DFT results

At the r2SCAN meta-GGA level, the (110) surface of LiRh2As in Fm-3m (10.3 Å film) shows an average distance from each atom to its closest neighbor of 2.502 angstrom, a vertical distance between the film's topmost and bottommost nuclei of 9.744 angstrom and a separation of the closest pair of atoms of 2.420 angstrom. At the WC level, the Ga$_2$CO (11$\bar{2}$0) surface in R3m (4.9 Å slab) (remark: doubtful) shows a workfunction of 4.83 eV. According to DFT (PBEsol), VZrC$_2$ in R$\bar{3}$m has a DOS within ~0.4 eV of E$_F$ of 0.414 states/eV per atom. According to DFT-LDA, neutral V$_{Ga}$ (site 2 of 3) in Al$_3$Ga$_3$PSb$_5$ in P3m1 (36-atom simulation cell, with respect to the elemental phases) (remark: doubtful) has a defect formation energy of 1.91 eV.